Computed values

HSE06 ΔSCF predicts that an Al atom (bonded to 5 O at 1.77 to 2.04 Å; 2.6 Å from the defect's centre; 2.0 Å into the amorphous Al2O3 from the interface) at an O vacancy with added 2 H (charge 0; 0.2 Å into the Si from the interface) in a stack of Al2O3/Si(001) stack (remark: atoms' shifts narrowly missed their lab check; one small model of the interface; includes a wider rearrangement of the stack; the frozen core made Al's shifts 12% off in test molecules) has an EB(Al 2p, with defect) − EB(Al 2p, same atom without defect) of 0.08 eV.